Simulation summary

r2SCAN+rVV10//rev-vdW-DF2 predicts that dissociation of adsorbed SiH<sub>3</sub>Cl into SiH<sub>3</sub>* and Cl* on Si-terminated NiSi<sub>2</sub>(111) (remark: the same calculation in rev-vdW-DF2 missed its lab check) has a forward activation barrier from the adsorbed reactant of 0.61 eV and a transition-state energy relative to the gas-phase reactant of 0.31 eV.

rev-vdW-DF2 gives CH<sub>3</sub>N(ads) → CH<sub>2</sub>N(ads) + H(ads) on TiN(100) with mixed N/Ti termination (remark: this method missed its lab check) a forward activation barrier from the adsorbed reactant of 1.01 eV.

RPBE//rev-vdW-DF2 gives breakdown of CH<sub>2</sub>C already adsorbed on ruthenium (10-11) into CH<sub>2</sub>* and adsorbed C a forward activation barrier from the adsorbed reactant of 1.18 eV.

RPBE//rev-vdW-DF2 predicts that cyclo[C(CH<sub>2</sub>)CHCHCHCH]* → cyclo[C(CH)CHCHCHCH]* + H* on Ir(111) has a forward activation barrier from the adsorbed reactant of 1.19 eV and a transition-state energy relative to the gas-phase reactant of -0.76 eV.

optB88-vdW//rev-vdW-DF2 gives the elementary step MoO<sub>2</sub>Cl<sub>2</sub>* → MoOCl<sub>2</sub>* + O* on NH-covered Mo(110) with 10.7 preadsorbed NH per nm² (1.12 nm² cell) (remark: the same calculation in rev-vdW-DF2 missed its lab check on clean surfaces' barriers; the layer rearranges into a higher form than its reference, and a lower one may exist) a forward activation barrier from the adsorbed reactant of 0.94 eV, a transition-state energy relative to the gas-phase reactant of -1.79 eV and a ΔE<sub>a</sub>,app (covered − clean), with gas-phase reference states of 2.93 eV.

RPBE//rev-vdW-DF2 predicts that scission of SiCl<sub>3</sub>I* into SiCl<sub>2</sub>I* and Cl* on Si-terminated MnP-type RhSi(011) (cell axes ordered b < a < c) (remark: further bonds break past the saddle; the reactant is unbound in this method, so this means little) has a forward activation barrier from the adsorbed reactant of 0.45 eV.

r2SCAN+rVV10//rev-vdW-DF2 gives the reaction AlH(N(CH3)3)* → Al(N(CH3)3)* + H* on Al-terminated RuAl(100) (remark: the same calculation in rev-vdW-DF2 missed its lab check) a forward activation barrier from the adsorbed reactant of 1.18 eV.

optB88-vdW//rev-vdW-DF2 gives the elementary step CH<sub>3</sub>CCCCH<sub>2</sub>* → CH<sub>3</sub>CC* + CH<sub>2</sub>C* on RhAl(110) with mixed Al/Rh termination (remark: the same calculation in rev-vdW-DF2 missed its lab check) a forward activation barrier from the adsorbed reactant of 1.31 eV.

optB88-vdW//rev-vdW-DF2 gives the reaction CCHCHCHCCHCHC* → CCHCHCHC* + CHCHC* on Rh(111) precovered with 4.0 N per nm² (1.01 nm² cell) (remark: the same calculation in rev-vdW-DF2 missed its lab check on clean surfaces' barriers; the layer rearranges into a higher form than its reference, and a lower one may exist) a forward activation barrier from the adsorbed reactant of 1.23 eV, a reverse barrier referenced to the products adsorbed separately of 1.11 eV and a ΔE<sub>a</sub>,app (covered − clean), with gas-phase reference states of 0.92 eV.

rev-vdW-DF2 gives the reaction C2H4* → 2 CH2* on Al-terminated γ-TiAl(110) (remark: this method missed its lab check) a forward activation barrier from the adsorbed reactant of 0.91 eV and a transition-state energy relative to the gas-phase reactant of 0.61 eV.

optB88-vdW//rev-vdW-DF2 gives the reaction Cu(hfac)2* → Cu(hfac)* + hfac* on Al-terminated θ-CuAl2(001) precovered with 3.8 C2H5 per nm² (1.83 nm² cell, hfac: hexafluoroacetylacetonate) (remark: the same calculation in rev-vdW-DF2 missed its lab check on clean surfaces' barriers; the surface itself rearranges; further bonds break past the saddle) a forward activation barrier from the adsorbed reactant of 0.27 eV, a transition-state energy relative to the gas-phase reactant of -4.68 eV and a ΔE<sub>a</sub>,app (covered − clean), with gas-phase reference states of 1.63 eV.

RPBE//rev-vdW-DF2 gives cleavage of SiCl<sub>3</sub>CH<sub>3</sub>* into CH<sub>3</sub>* and SiCl<sub>3</sub>* on δ-Ni<sub>2</sub>Si(100) terminated by Ni (axis convention b < a < c) a forward activation barrier from the adsorbed reactant of 1.01 eV and a transition-state energy relative to the gas-phase reactant of 0.98 eV.

RPBE//rev-vdW-DF2 gives the reaction Al(CH3CH(CH2)CH3)2(iPr-amd)* → Al(CH3CH(CH2)CH3)(iPr-amd)* + CH3CH(CH2)CH3* on Al/Ni-terminated NiAl(110) (iPr-amd: N,N'-diisopropylacetamidinate) (remark: the reactant is unbound in this method, so this means little) a forward activation barrier from the adsorbed reactant of 1.41 eV.

RPBE//rev-vdW-DF2 gives the reaction Ti(CH2)(CH3)* → Ti(CH3)* + CH2* on Al-terminated Al3Ti(110) (remark: the saddle has no imaginary mode on a rigid slab) a forward activation barrier from the adsorbed reactant of 0.79 eV.

rev-vdW-DF2 predicts that the reaction Sc(MeCp)* → Sc(cyclo[C(CH2)CHCHCHCH])* + H* on Al/Sc-terminated Al3Sc(111) (remark: this method missed its lab check; the barrier may be too low, as DFT didn't follow the whole path) has a forward activation barrier from the adsorbed reactant of 1.00 eV.

rev-vdW-DF2 predicts that the reaction TaCp2* → Ta(cyclo[CCHCHCHCH])(Cp)* + H* on Si-terminated TaSi2(10-12) (remark: this method missed its lab check; the surface itself rearranges) has a forward activation barrier from the adsorbed reactant of 0.35 eV.